Crystal & Symmetry & Theory & Remark & Magnetic moment [μB per atom] \\
\hline
RaZn(CO3)2 & R-3 & DFT-r2SCAN & - & 0.00 \\
Ca8PbZnFe6Si16O48 & C2 & r2SCAN+U & the magnetic order is undecided & 0.10 \\
tetragonal TlTaTi2 & P4/mmm & DFT-r2SCAN & - & 0.00 \\
orthorhombic CoMn2 & Imma & DFT-r2SCAN & - & 1.65 \\
rhombohedral IrY3O6 & R-3 & DFT-r2SCAN & - & 0.00 \\
hexagonal Ga2La & P6/mmm & r2SCAN+rVV10 & - & 0.00 \\
YMo16O44 & R-3 & DFT-r2SCAN & the magnetic order is undecided & 0.02 \\
AcAgBi2 & P4/nmm & r2SCAN+rVV10 & - & 0.00 \\
trigonal ZnAuLaP2 & P3m1 & DFT-r2SCAN & - & 0.00 \\
monoclinic Nb2TiZnO8 & P2 & DFT-HSE06 & - & 0.00 \\
BaCrN2 & P4/nmm & DFT-r2SCAN & the magnetic order is undecided & 0.50 \\
chalcopyrite-type zinc silicon phosphide & - & DFT-r2SCAN & - & 0.00 \\
trigonal Ti2HfC3 & P-3m1 & DFT-r2SCAN & - & 0.00 \\
AgCd2GaTe4 & I-42m & r2SCAN+rVV10 & - & 0.00 \\
Ti2C & Fd-3m & DFT-r2SCAN & - & 0.00 \\
triclinic Zn16AgTl15Li16S32 & P1 & r2SCANh & - & 0.00 \\
hexagonal YLuO3 & P63/mmc & r2SCAN0 & - & 0.00 \\
spinel MgY2Te4 & - & DFT-r2SCAN & - & 0.00 \\
orthorhombic Cd2MgO3 & Cmc21 & DFT-r2SCAN & - & 0.00 \\
orthorhombic AlGa2AsTe3 & P2221 & DFT-r2SCAN & - & 0.00 \\
trigonal ordered Mg0.8Cd0.2Te & P3m1 & DFT-r2SCAN & - & 0.00 \\
orthorhombic RuMg2Dy & Pnma & DFT-r2SCAN & 4f moments left out & 0.00 \\
α-pentatantalum trisilicide & - & DFT-PBEsol & - & 0.00 \\
tetragonal Al16CdPb7Te32 & I422 & HSEsol & - & 0.00 \\
tetragonal Sn8Zn4Cd3WSb16 & I-4 & r2SCAN+rVV10 & - & 0.00 \\
hexagonal Ni2Co3Er & P6/mmm & DFT-r2SCAN & 4f moments left out & 0.96 \\
orthorhombic indium(III) telluride (In2Te3) & Imm2 & r2SCAN+rVV10 & - & 0.00 \\
cubic InAuZr6 & Pm-3 & DFT-r2SCAN & - & 0.00 \\
ReGe2 & Pnma & DFT-r2SCAN & - & 0.00 \\
orthorhombic Sc2La2O5 & Imma & r2SCAN+rVV10 & - & 0.00 \\
orthorhombic Cr2PrLaO6 & Pmc21 & r2SCAN+rVV10 & 4f moments left out & 0.00 \\
trigonal CrSrTeO6 & P312 & DFT-r2SCAN & - & 0.00 \\